Simulation summary

compound	symmetry	method	remark	mixing enthalpy with respect to R3m Hf2GaN and R3m Zr2GaN [meV per atom]
triclinic Ga3Zr4Hf2N3	P1, triclinic	LDA	doubtful: it includes the strain energy of another functional's geometry	-0.596